Calculated properties

## γ-Ta₅Si₃, under biaxial strain of +2% in the (0001) plane, other dimensions fixed
PBE results
mean nearest-neighbour (NN) spacing: 2.645 Å
shortest center-to-vertex distance in the Si coordination polyhedron: 2.648 Å
distance from silicon to the furthest atom in its first coordination sphere: 3.100 Å

## CsTiTeSe (space group Pmm2)
r²SCAN results
remark: doubtful: it includes the strain energy of another functional's geometry
formation energy per atom: -0.98 eV/atom

## Na₃SbAs₂Br₂ (space group Fmm2)
r2SCAN+D3(BJ) results
remark: doubtful: it includes the strain energy of another functional's geometry
formation energy per atom: -0.78 eV/atom

## HfZr₃CN₃ (space group R3m)
PBE results
theoretical band gap: 0.00 eV

## CaCdPb (space group P6̄2m)
revPBE results
theoretical band gap: 0.00 eV

## ZrGe3O8 (space group Cmmm)
r²SCAN results
formation energy per atom: -2.20 eV/atom

## CuPt-ordered In2PAs (space group R3m), +1% biaxial strain in the (0001) plane
PBEsol results
remark: without LO-TO splitting
highest optical phonon frequency at Γ: 300 1/cm

## ordered Sc₀.₅Ga₀.₅N (space group R3̄m)
PBE results
conduction-band effective mass: 0.51 m_0